formula  space group  system  experimental value  theory  result
CuIr  P4/mmm, tetragonal  -  -  GGA-PBE  density of states within about 0.2 eV of the Fermi level 1.565 states/eV per atom; mean Fermi velocity 3.337 10⁵ m/s; shear modulus (Hill average) 71.67 GPa; Young's modulus (Hill average) 194.6 GPa; elastic constant C11 355.6 GPa; elastic constant C12 185.4 GPa
zinc-blende ZnSe  F-43m  -  formation enthalpy = -163 kJ/mol (298 K)  optB88-vdW  energy of formation -0.7 eV per atom
BeS<sub>2</sub>Zn  P-4m2, tetragonal  -1.2% uniaxial strain along [100]  -  GGA-PBE  computed smallest direct gap 3.153 eV
AuCd-type MoPt  -  -  -  GGA-PBE  density of states within about 0.2 eV of the Fermi level 0.734 states/eV per atom; mean Fermi velocity 3.692 10⁵ m/s